DFT results

| Crystal | Symmetry | Functional | Remark | Cell volume per atom [Å³ per atom] |
|---|---|---|---|---|
| As3 Cd2 P1 Pb2 | C2 | PBEsol | - | 29 |
| Co3 Ni1 Pd2 Sn8 | P1 | PBEsol | - | 18 |
| Gd1 In1 Ni4 | F4̄3m | r2SCAN | - | 14 |
| Al2Si2O7 | C2/m | rigid-ion Morse (force field) | doubtful: it relaxed to a cell whose proportions differ from the given one's by over 8% | 10 |